Computed values

r²SCAN+rVV10 run on triclinic C14H10N2NiO4S4 (space group P-1) finished: B/G = 2.25, longitudinal sound velocity vL = 4.41 km/s, vt = 2.33 km/s, Debye sound velocity vD = 2.61 km/s, Debye characteristic temperature = 350 K, κph,min = 1.0 W/mK
r²SCAN run on orthorhombic Ba2Pd5In4 (space group Fmmm) finished: partial DOS of Ba 5d states at EF per eV and Ba atom = 0.38, partial DOS of Pd 4d states at EF per eV and Pd atom = 0.28, partial DOS of In 5s states at EF per eV and In atom = 0.062, partial DOS of In 5p states at EF per eV and In atom = 0.47
r²SCAN+U run on cubic Ra2FeTaO6 (space group Fm-3m) finished: minimum Ta–O interatomic distance = 2.01 Å, minimum Fe–O interatomic distance = 2.10 Å, minimum Ra–O interatomic distance = 2.91 Å
r²SCAN run on orthorhombic Hg (space group Cmmm) finished: ρλ along the worst axis = 14.7 ×10⁻¹⁶ Ω m²
r²SCAN run on tetragonal Ni2AuZn4 (space group I4/mmm) finished: partial DOS of Ni 3d states at EF per eV and Ni atom = 0.49, partial DOS of Au 5d states at EF per eV and Au atom = 0.069, partial DOS of Zn 3d states at EF per eV and Zn atom = 0.009
r²SCAN run on orthorhombic Sc6Ni2Sn (space group Immm) finished: ρλ along the worst axis = 77.7 ×10⁻¹⁶ Ω m²
r²SCAN run on tetragonal BaAg2SnGe (space group P4/nmm) finished: number of electrons in occupied 5p states per Sn atom = 3.0, barycentre of the filled part of the Sn 5p band referenced to the Fermi energy = -2.60 eV, number of electrons in occupied 4s states per Ge atom = 1.7, barycentre of the filled part of the Ge 4s band referenced to the Fermi energy = -8.30 eV, number of electrons in occupied 4p states per Ge atom = 3.5, barycentre of the filled part of the Ge 4p band referenced to the Fermi energy = -2.10 eV
HSE06 run on PbAtF (space group P4/nmm) finished: theoretical smallest direct band-gap energy Eg,dir = 2.24 eV, bandgap calculated with spin–orbit coupling (SOC) = 1.28 eV, theoretical minimum vertical band gap in the presence of SOC = 1.28 eV
r²SCAN+rVV10 run on tetragonal Ag2AuGeTe4 (space group I-42m) finished: N(EF) including spin-orbit coupling = 0.47 per eV per atom
r²SCAN+rVV10 run on hexagonal NH4Cl (space group P6_3mc) finished: E above hull = 40 meV/atom, cohesive energy = 3.24 eV/atom, mass density = 0.90 g/cc [experiment: NH4Cl (sal ammoniac, α): density = 1.53 g/cm³; NH4Cl (solid, Pm-3m): cohesive energy = 3.075 eV per atom (standard enthalpy of atomisation)]
r²SCAN+U shifted to the HSE06 gap run on Ca2NiMnO6 (space group P312) finished: zero-frequency electronic refractive index = 2.20, optical dielectric constant = 4.84, refractive index at 589 nm = 2.33, double refraction at long wavelengths = 0.289, Δn at 589 nm = 0.347, Vd = 11
r²SCAN run on tetragonal TiNbMoRh (space group P4mm) finished: wavelength of the reflectance dip = 400 nm, reflectivity at the dip wavelength = 50 %